Calculated properties

monoclinic HfO2 [P21/c], Al on Hf's site next to Si on Hf's site, charge 0, spin 1/2, about C1 symmetry, nucleus: Hf with 7 O at 2.03 to 2.32 Å, 2.14 Å from the atom with the most spin by r²SCAN on HSE06 geometries (remark: a lower, rearranged state exists; the isotropic part lacks core polarization) => isotropic hyperfine coupling constant of ¹⁷⁷Hf -14.3 MHz, ¹⁷⁷Hf anisotropic hyperfine parameter b (A∥ = a + 2b) -0.29 MHz